amorphous Al2O3 with 7.2 OH groups/nm², surface Al atom (bonded to 4 O, and to N of the adsorbate; 1.7 Å below the adsorbate-free surface's top heavy atom) beside intact adsorbed SiH2(NEt2)2, adsorbate coverage of 0.45 per nm² / PBEsol ΔSCF on r2SCAN+rVV10 geometries (remark: its lab check passed, but had no case like this; one small patch, and a learned potential made the glass; the surface is metastable, as it has a lower form) / Al 2p3/2 chemical shift referenced to the substrate's own Al 2p3/2 line 0.55 eV